First-principles data

DFT-HSE06 run on rhombohedral Y3ScO6 (yttrium scandium oxide) (R3) finished: lattice constant a = 5.658 Å, length of lattice vector c = 14.80 Å, ρ = 4.949 g/cm^3, mean nearest-neighbour distance = 2.163 Å, shortest bond length from Sc to its first coordination sphere = 2.100 Å, longest Sc–neighbour distance in the first coordination sphere = 2.191 Å
DFT-PBEsol run on tetragonal RaCrS2 (radium chromium sulfide) (P4/nmm), +3% isotropic strain within the (001) plane finished: lattice constant a = 4.735 Å, length of lattice vector c = 9.005 Å, ρ = 5.627 g/cm^3, mean nearest-neighbour distance = 2.586 Å, shortest bond length from Ra to its first coordination sphere = 3.151 Å, longest Ra–neighbour distance in the first coordination sphere = 3.912 Å
DFT-r2SCAN run on ReWCr10 (P-1) finished: lattice constant a = 4.785 Å, length of lattice vector b = 5.787 Å, length of lattice vector c = 6.307 Å, ρ = 10.20 g/cm^3, mean nearest-neighbour distance = 2.466 Å
r2SCAN+D3(BJ) run on trigonal InSb4Te7 (P-3m1) finished: lattice constant a = 4.287 Å, length of lattice vector c = 24.16 Å, ρ = 6.457 g/cm^3, mean nearest-neighbour distance = 3.034 Å, shortest bond length from Te to its first coordination sphere = 3.002 Å, longest Te–neighbour distance in the first coordination sphere = 3.173 Å